Simulation summary

Calculations on a bilayer of MoSSe (Se-Mo-S from the bottom) on MoSSe (S-Mo-Se from the bottom) sliding from AbA BcB to AbA CaC stacking (1 GPa out-of-plane compression, bottom-to-top site notation, anions capitalized) with optB86b-vdW (remark: not checked against measurements; sensitive to the choice of valence shells) yield an energy of a shear domain wall (Frenkel-Kontorova model) of 1.050 eV/nm, an energy of a tensile domain wall (Frenkel-Kontorova model) of 1.685 eV/nm and a width of a tensile domain wall (Frenkel-Kontorova model) of 5.45 nm. With DFT (LDA), we obtain for a parallel bilayer of WSi2N4 sliding from AbBcBbA BcCaCcB to AbBcBbA CaAbAaC stacking (at +4% biaxial strain, sites lettered from the bottom, anions in capitals) (remark: not checked against measurements) an energy of a shear domain wall (Frenkel-Kontorova model) of 1.695 eV/nm, an energy of a tensile domain wall (Frenkel-Kontorova model) of 2.717 eV/nm and a width of a tensile domain wall (Frenkel-Kontorova model) of 10.31 nm. With DFT (LDA), we obtain for a parallel bilayer of GaS sliding from AbbA BccB to AbbA CaaC stacking (under a vertical pressure of 8 GPa, sites lettered from the bottom, anions in capitals) (remark: not checked against measurements) an energy of a shear domain wall (Frenkel-Kontorova model) of 1.666 eV/nm, an energy of a tensile domain wall (Frenkel-Kontorova model) of 2.702 eV/nm and a width of a tensile domain wall (Frenkel-Kontorova model) of 2.94 nm.